Calculated properties

Rh$_5$Sc$_2$Sb (Pbam) | DFT-r2SCAN | nearest-neighbour bond length d(Rh–Sb) 2.65 Å | nearest-neighbour bond length d(Sc–Rh) 2.68 Å
Bi$_2$DyO$_4$Br (P4/mmm) | GW (G0W0@r²SCAN) (remark: 4f levels left out) | calculated direct gap E$_g$^dir 3.14 eV | Z(VBM) 0.78 | QP weight at the CBM 0.83 | calculated E$_g$ (with SOC) 2.56 eV | calculated lowest direct bandgap including spin-orbit interaction 2.98 eV
InSc$_2$Y (P4/mmm) | DFT-r2SCAN | shear modulus 36.4 GPa | modulus of elasticity in tension 90.1 GPa | Poisson's ratio 0.24 | crystal density 4.84 g/cm3 | modulus of hydrostatic compression 56.8 GPa | universal anisotropy index (5G_V/G$_R$ + K$_V$/K$_R$ − 6) 0.25
Zn$_3$PdTi$_2$ (Fmmm) | DFT-r2SCAN | net magnetic moment μ 0.00 μB/atom